Calculated properties

- AgCuIn2Se4 in I-42m: DFT (PBEsol) bulk modulus K 59 GPa
- Li2PbGeCl6 in R3: MACE-MPA-0 (machine-learned potential) bulk modulus K 14 GPa
- rubidium indium tin bromide RbInSnBr6 in No. 149: MACE-MPA-0 (machine-learned potential) bulk modulus K 10 GPa
- La-Ti-Pd-Rh compound La2Ti4Pd3Rh in No. 38: DFT (PBEsol) (remark: doubtful: it relaxed to a cell whose proportions differ from the given one's by over 8%) bulk modulus K 113 GPa
- calcium magnesium oxide Ca3MgO in No. 221: DFT (PBEsol) bulk modulus K 44 GPa
- Pt-Cu-In compound PtCuIn4 in No. 97: DFT (PBEsol) bulk modulus K 97 GPa
- cobalt palladium silicide CoPd3Si8 in No. 65: DFT (PBEsol) bulk modulus K 150 GPa
- TaRuNi4 in F-43m: DFT (PBEsol) bulk modulus K 268 GPa
- Ba5Te3SSe in No. 8: SevenNet-0 (machine-learned potential) bulk modulus K 34 GPa
- magnesium cadmium arsenide MgCdAs4 in No. 17, superlattice with a 2 + 2 repeat: DFT (PBEsol) bulk modulus K 43 GPa
- Nb-Ni compound Nb5Ni in No. 123: DFT (PBEsol) bulk modulus K 190 GPa
- Rh-Zn-Cu compound RhZnCu4 in No. 216: hybrid DFT (HSE06) bulk modulus K 140 GPa
- ZnAg2SiSTe3 in No. 8: HISS bulk modulus K 50 GPa
- Sc4Sb3As in No. 221: DFT-LDA bulk modulus K 81 GPa
- Al2In4PN5 in No. 156: PET-MAD-S 1.6 (machine-learned potential) bulk modulus K 133 GPa
- zirconium niobium arsenide ZrNbAs2 in No. 186: SevenNet-l3i5 (machine-learned potential) bulk modulus K 135 GPa
- calcium copper germanide CaCu3Ge in No. 99: DFT (PBEsol) bulk modulus K 85 GPa
- Ga5SbAs4 in I-4: HISS bulk modulus K 75 GPa
- titanium platinum nitride Ti3PtN in No. 221: MACE-MPA-0 (machine-learned potential) bulk modulus K 191 GPa
- cesium copper cadmium telluride CsCuCdTe2 in No. 67: DFT (PBEsol) bulk modulus K 17 GPa
- lithium scandium selenide LiScSe2 in No. 164: PET-OMAD-S (machine-learned potential) bulk modulus K 43 GPa
- LuLaS2F2 in No. 12: PET-MAD-S 1.6 (machine-learned potential) bulk modulus K 94 GPa
- Zn6SSeTe4 in No. 156: DFT (PBEsol) bulk modulus K 55 GPa
- Ga5Al3Sb8 in Amm2: PET-OMAD-S (machine-learned potential) bulk modulus K 48 GPa